Q: What does r²SCAN+rVV10 give for Cs2Cu2TiGeO6 [P21/m]?
A: The volume is 19.6 Å³/atom.

Task: estimate the r²SCAN+rVV10 result for CoCu2GaSb2 [I212121].
Answer: volume 17.0 Å³/atom

Task: estimate the the study of a defect (r²SCAN, against HSE06's band edges) result for a hydrogen interstitial (H_i) in TiSi5O12 [C2].
Answer: defect's formation energy in mid-gap, under the growth that favours it 0.81 eV

Task: estimate the r²SCAN result for Ni4GeSi3 [P21/m].
Answer: volume 12.2 Å³/atom

Task: estimate the r²SCAN result for NbMnCo [Imma].
Answer: shear modulus 106 GPa and Young's modulus 266 GPa

Task: estimate the r²SCAN result for L12 Pt3Cu [Pm-3m].
Answer: volume 14.4 Å³/atom

Q: What does r²SCAN give for CaPt4B [P6/mmm]?
A: The energy of formation is -0.72 eV/atom.

Q: What does r²SCAN+rVV10 give for LiAl7V5S16 [P1]?
A: The density is 3.05 g/cm³, the energy above competing phases is 49 meV/atom and the cohesive energy is 4.78 eV/atom.